hexagonal CoNi$_6$Pd in No. 187 | PET-OMat-S (machine-learned potential) | C$_{44}$ 55.44 GPa | Poisson's ratio ν$_H$ in the Hill approximation 0.333 | longitudinal sound speed in the polycrystalline material 5.578 km/s | S-wave velocity of the polycrystalline material 2.794 km/s | θ$_D$^el 414.0 K
trigonal SeSiZn in No. 156 | PET-MAD-S 1.6 (machine-learned potential) | C$_{44}$ 34.36 GPa | Poisson's ratio ν$_H$ in the Hill approximation 0.272 | longitudinal sound speed in the polycrystalline material 4.633 km/s | S-wave velocity of the polycrystalline material 2.593 km/s | θ$_D$^el 326.7 K
rhombohedral ordered Ba$_{0.5}$Sr$_{0.5}$Cd in No. 160, on the lattice of BaSrZn2 | DFT-r2SCAN | C$_{44}$ 2.55 GPa
rhombohedral ordered Mg$_{0.5}$Cd$_{0.5}$Se in No. 160 | PET-OMat-S+D3(BJ) (machine-learned potential) | C$_{44}$ 13.02 GPa | Poisson's ratio ν$_H$ in the Hill approximation 0.366 | longitudinal sound speed in the polycrystalline material 3.926 km/s | S-wave velocity of the polycrystalline material 1.806 km/s | θ$_D$^el 201.2 K